{"compound": "1T-vanadium(IV) sulfide", "space_group": "P-3m1, no. 164", "system": "C substitutional on S, site fraction 1/18", "method": "r²SCAN+D3(BJ)", "DOS within ~0.4 eV of E_F [states/eV per atom]": 0.411, "spin polarization ratio near the Fermi energy [%]": 65.00, "M_tot per cell [Bohr magnetons]": 7.041, "maximum local spin moment [Bohr magnetons]": 1.128}